DFT results

1. Hf₀.₅Zr₀.₅O₂:Ga (Pca2₁, 6.25% cation-site substitution, 1.56% of O sites vacant for charge balance), ε = 0% (biaxial), (111) film, Hf₁₅Zr₁₅Ga₂O₆₃ SQS supercell, uniform P reversal along the tetragonal-mediated path: r2SCAN+rVV10 (remark: the tetragonal structure is distorted) volume per cation site (at the transition state) 33.62 Å³, computed band gap (at the transition state) 4.0 eV
2. wurtzite GaN containing 4.17 at.% boron relative to total cations, 0% biaxially strained (0001) film, disorder represented by a single Ga₄₆B₂N₄₈ SQS, concerted polarization flip through the flat-layered hexagonal structure: r2SCAN+rVV10 volume per cation site (at the transition state) 22.11 Å³, c/a ratio (at the transition state) 1.633, computed band gap (at the transition state) 2.6 eV
3. ZrO₂:Sc (Pca2₁, 12.5% cation-site substitution, 3.12% of O sites vacant for charge balance), no applied stress, one quasirandom Zr₂₈Sc₄O₆₂ supercell, lowest-energy route found for polarity inversion of 32 f.u., path unconstrained: r2SCAN+rVV10 (remark: the polar phase is strongly distorted) volume per cation site (at the transition state) 33.64 Å³, computed band gap (at the transition state) 4.2 eV
4. wurtzite GaN with Ca on 6.25% of the cation sites and compensating vacancies on 2.08% of the N sites, stress-free, one quasi-random Ga45Ca3N47 cell, lowest unconstrained path found for polarization reversal in 48 formula units: r2SCAN+rVV10 volume per cation site (at the transition state) 23.81 Å³, c/a ratio (at the transition state) 1.636, computed band gap (at the transition state) 1.3 eV
5. polar orthorhombic (Pca21) Hf0.5Zr0.5O2 with Ba on 6.25% of the cation sites and compensating vacancies on 3.12% of the O sites, stress-free, one quasi-random Hf15Zr15Ba2O62 cell, lowest unconstrained path found for polarization reversal in 32 formula units: r2SCAN+rVV10 volume per cation site (at the transition state) 33.82 Å³, computed band gap (at the transition state) 4.3 eV
6. wurtzite ZnO with Ca on 25% of the cation sites, (0001) film at -3% biaxial strain, one quasi-random Zn36Ca12O48 cell: r2SCAN+rVV10 volume per cation site 25.08 Å³, c/a ratio 1.658, mean internal parameter u 0.3739, mean in-plane stress (positive if tensile) -4.2 GPa
7. Hf₀.₅Zr₀.₅O₂:Si (Pca2₁, Si on 6.25% of cation sites), (001) film, -3% biaxial strain, one Hf₁₅Zr₁₅Si₂O₆₄ SQS: r2SCAN+rVV10 volume per cation site 32.18 Å³, mean polar displacement of the anions from their fluorite sites 0.280 Å, mean in-plane stress (positive if tensile) -11.0 GPa
8. wurtzite GaN containing 33.3 at.% scandium relative to total cations, (0001) film, +2% biaxial strain, one Ga₃₂Sc₁₆N₄₈ SQS: r2SCAN+rVV10 volume per cation site 24.87 Å³, c/a ratio 1.508, mean internal parameter u 0.3967, mean in-plane stress (positive if tensile) 5.5 GPa